Calculated properties

amorphous SiO2 with 4.1 OH per nm², C atom (in C3H9OSi; bonded to 3 H and Si) of the adsorbed product of the step O-H* + SiHMe(OEt)2 → O-SiHMe(OEt)* + EtOH, coverage 0.69 per nm² by r2SCAN+rVV10 (remark: one small patch, and a learned potential made the glass; the surface is metastable, as it has a lower form; the product may have lower forms) → C-H bond distance 1.09 Å, C-Si bond distance 1.84 Å, height relative to the topmost heavy atom of the surface before adsorption 1.7 Å